DFT results

According to r²SCAN+rVV10 shifted to the HSE06 gap, MgIn4S7 in P-3m1, no. 164 has a refractive index at 589 nm (E ⊥ c) of 2.86 and a RI at 589 nm (along c) of 3.04. According to r²SCAN shifted to the HSE06 gap, KTlTeO3 in P-3, no. 147 has a refractive index at 589 nm (E ⊥ c) of 2.04 and a RI at 589 nm (along c) of 2.02. According to r²SCAN+rVV10 shifted to the HSE06 gap, Fr3Cl2F in P-3m1, no. 164 has a refractive index at 589 nm (E ⊥ c) of 1.65 and a RI at 589 nm (along c) of 1.66. According to r²SCAN shifted to the HSE06 gap, bismuth oxysulfide (Bi2O2S) in C2/c, no. 15 has a refractive index nb at 589 nm of 2.84, an index of refraction at 589 nm for light polarized 26° from the c-axis of 3.16 and a refractive index at 589 nm in a direction 12° from the a axis of 3.60. At the r²SCAN shifted to the HSE06 gap level, AuCrSe4 in P2/m, no. 10 shows a refractive index at 589 nm in a direction 26° from the a axis of 3.88, an index of refraction at 589 nm for light polarized 24° from the c-axis of 4.78 and a refractive index nb at 589 nm of 5.39. According to r²SCAN+rVV10 shifted to the HSE06 gap, C20H12Br2N2 in P-1 has an index of refraction at 589 nm for light polarized 31° from the c-axis of 1.67, a refractive index at 589 nm in a direction 54° from the a axis of 2.04 and a refractive index at 589 nm for light polarized at 32° to b of 2.35. According to r²SCAN+rVV10 shifted to the HSE06 gap, Na2TlCl5 in Cmcm, no. 63 has a refractive index along the a axis at 589 nm of 1.77, a refractive index nb at 589 nm of 1.84 and a RI at 589 nm (along c) of 1.96. At the r²SCAN shifted to the HSE06 gap level, YIrF7 in P21/c, no. 14 shows a refractive index at 589 nm in a direction 26° from the a axis of 1.67, a refractive index nb at 589 nm of 1.72 and an index of refraction at 589 nm for light polarized 53° from the c-axis of 1.96. According to r²SCAN shifted to the HSE06 gap with spin–orbit coupling, Pb2ZrF8 in Pnma, no. 62 has a refractive index along the a axis at 589 nm of 1.80, a refractive index nb at 589 nm of 1.82 and a RI at 589 nm (along c) of 1.81. According to r²SCAN+rVV10 shifted to the HSE06 gap, C30H24N6 in P-1 has a refractive index at 589 nm for light polarized at 41° to b of 1.71, an index of refraction at 589 nm for light polarized 16° from the c-axis of 1.91 and a refractive index at 589 nm in a direction 40° from the a axis of 3.07. At the r²SCAN shifted to the HSE06 gap level, BaNd2Ti3O10 in Cmcm, no. 63 shows a refractive index along the a axis at 589 nm of 2.19, a refractive index nb at 589 nm of 2.22 and a RI at 589 nm (along c) of 2.21. According to r²SCAN shifted to the HSE06 gap, Sn2(SO4)3 in P-1, no. 2 has a refractive index at 589 nm for light polarized at 28° to b of 1.73, a refractive index at 589 nm in a direction 42° from the a axis of 1.76 and an index of refraction at 589 nm for light polarized 37° from the c-axis of 1.76. At the r²SCAN shifted to the HSE06 gap level, vanadium(V) oxide (V2O5) in C2/m, no. 12 shows a refractive index nb at 589 nm of 2.27, an index of refraction at 589 nm for light polarized 42° from the c-axis of 2.29 and a refractive index at 589 nm in a direction 42° from the a axis of 2.43. Experimentally, V2O5 (Pmmn) has a refractive index of 2.42. According to r²SCAN+rVV10 shifted to the HSE06 gap, BaAuScSe3 in Cmcm, no. 63 has a refractive index along the a axis at 589 nm of 3.16, a refractive index nb at 589 nm of 3.08 and a RI at 589 nm (along c) of 3.36. At the r²SCAN+U shifted to the HSE06 gap level, Na3Cr(CO3)(PO4) in P21/m shows a refractive index nb at 589 nm of 1.56, a refractive index at 589 nm in a direction 23° from the a axis of 1.62 and an index of refraction at 589 nm for light polarized 24° from the c-axis of 1.63. According to r²SCAN+rVV10 shifted to the HSE06 gap, Pb2Ti3O8 in C2/m, no. 12 has a refractive index at 589 nm in a direction 11° from the a axis of 2.39, a refractive index nb at 589 nm of 2.43 and an index of refraction at 589 nm for light polarized 30° from the c-axis of 2.47. According to r²SCAN shifted to the HSE06 gap, YSbO4 in P21/c, no. 14 has a refractive index at 589 nm in a direction 26° from the a axis of 1.94, an index of refraction at 589 nm for light polarized 35° from the c-axis of 1.98 and a refractive index nb at 589 nm of 1.99. According to r²SCAN+rVV10 shifted to the HSE06 gap, Nb3SBr6Cl in P3m1, no. 156 has a refractive index at 589 nm (E ⊥ c) of 2.49 and a RI at 589 nm (along c) of 3.16. At the r²SCAN+U+rVV10 shifted to the HSE06 gap level, KFeCl4 in Pnna shows a refractive index along the a axis at 589 nm of 1.81, a refractive index nb at 589 nm of 1.78 and a RI at 589 nm (along c) of 1.78. At the r²SCAN+U shifted to the HSE06 gap level, GaCrAsO6 in P42nm, no. 102 shows a refractive index at 589 nm (E ⊥ c) of 2.67 and a RI at 589 nm (along c) of 2.94. At the r²SCAN shifted to the HSE06 gap level, Mg3Ta6O11 in P-3m1, no. 164 shows a refractive index at 589 nm (E ⊥ c) of 2.75 and a RI at 589 nm (along c) of 2.73. According to r²SCAN+rVV10 shifted to the HSE06 gap, CdBr in C2/m, no. 12 has a principal refractive index at 589 nm (axis nearly normal to the ab plane) of 2.28, a refractive index nb at 589 nm of 2.34 and a refractive index at 589 nm in a direction 7° from the a axis of 2.69. At the r²SCAN+U shifted to the HSE06 gap level, MoP4O12 in C2/c, no. 15 shows an index of refraction at 589 nm for light polarized 39° from the c-axis of 1.73, a refractive index nb at 589 nm of 1.75 and a refractive index at 589 nm in a direction 11° from the a axis of 1.99. At the r²SCAN+U shifted to the HSE06 gap level, RbBiCoF6 in P3, no. 143 shows a refractive index at 589 nm (E ⊥ c) of 1.61 and a RI at 589 nm (along c) of 1.55. At the r²SCAN shifted to the HSE06 gap level, Eu6SeO12 in R-3, no. 148 shows a refractive index at 589 nm (E ⊥ c) of 2.23 and a RI at 589 nm (along c) of 2.11. At the r²SCAN+rVV10 shifted to the HSE06 gap level, Rb2CeAg2S4 in C2/m, no. 12 shows a principal refractive index at 589 nm (axis nearly normal to the ab plane) of 2.42, a refractive index nb at 589 nm of 2.83 and a refractive index at 589 nm in a direction 5° from the a axis of 3.23. According to r²SCAN shifted to the HSE06 gap, LiNbSiO5 in C2/c has a refractive index along a* (λ = 589 nm) of 1.90, a refractive index nb at 589 nm of 1.94 and a RI at 589 nm (along c) of 2.03. At the r²SCAN shifted to the HSE06 gap level, Li2Np2VS6 in C2/m, no. 12 shows a RI (λ = 589 nm, ⊥ ab plane) of 2.41, a refractive index along the a axis at 589 nm of 3.75 and a refractive index nb at 589 nm of 4.00. At the r²SCAN+rVV10 shifted to the HSE06 gap level, C22H22CuN8O4 in P-1, no. 2 shows a refractive index at 589 nm in a direction 51° from the a axis of 1.47, an index of refraction at 589 nm for light polarized 33° from the c-axis of 1.81 and a refractive index at 589 nm for light polarized at 38° to b of 2.07. At the r²SCAN+rVV10 shifted to the HSE06 gap level, Tm2CBrCl in P3m1, no. 156 shows a refractive index at 589 nm (E ⊥ c) of 2.72 and a RI at 589 nm (along c) of 2.64. According to r²SCAN+rVV10 shifted to the HSE06 gap, (H3O)Ga(H5O2)F5·2H2O in Pc has a refractive index nb at 589 nm of 1.41, a principal refractive index at 589 nm (axis close to the bc-plane normal) of 1.42 and an index of refraction at 589 nm for light polarized 7° from the c-axis of 1.43. At the r²SCAN+rVV10 shifted to the HSE06 gap level, C12H15NO8S in P21, no. 4 shows an index of refraction at 589 nm for light polarized 3° from the c-axis of 1.57, a refractive index nb at 589 nm of 1.58 and a principal refractive index at 589 nm (axis close to the bc-plane normal) of 1.64.